| Crystal | Case | Theory | Mean bond length from Ni to the ligand's carbonyl O [Å] | Mean Ni–O(H2O) bond length [Å] | Number of H-bonds donated by the solute to the outer waters | Number of hydrogen bonds donated to the solute by outer-shell water molecules |
|---|---|---|---|---|---|---|
| [Ni(C5HF6O2)(H2O)4]⁺(aq) | octahedral, triplet, ligand bound by 2 carbonyl O; ligand, in any protonation state: hexafluoroacetylacetonate | B3LYP-D4/C-PCM with 12 explicit outer waters | 2.069 | 2.090 | 8 | 5 |